According to r2SCAN molecular dynamics, the recoil ejection of AlF from the surface of α-Al₂O₃ (0001) surface after substituting 2 F for O at 5.1 per square nanometre, starting from the bare surface (kick along the outward normal to the group AlF as a whole, which has 2 Al-O and 2 Al-F bonds to the surface and whose Al lies 1.15 Å below the highest atom, 1.37 nm² cell at 0 K) (remark: not checked against measurements; may be off, as the trajectory didn't conserve energy well) has an estimated residual outward kinetic energy of AlF₃ after escape, for a recoil energy of 7.644 eV of 0.07 eV.
At the r2SCAN molecular dynamics level, the recoil ejection of AlF from the surface of surface obtained by adding 3.1 F atoms per nm² to bare Al(100) (kick along the outward normal to the group AlF as a whole, which has 3 Al-F bonds to the surface and whose Al lies 1.62 Å below the highest atom, 1.27 nm² cell at 0 K) (remark: not checked against measurements) shows an estimated residual outward kinetic energy of AlF₃ after escape, for a recoil energy of 8.665 eV of 0.03 eV.